PBEsol+D3(BJ) run on ordered AgIn0.5Ga0.5Se0.5Te1.5 [P1, triclinic] (remark: doubtful: it includes the strain energy of another functional's geometry) finished: energy of mixing ΔE_mix (reference states: Ag2Ga2SeTe3 and Ag2In2SeTe3, both in space group C2) = 1.342 meV per atom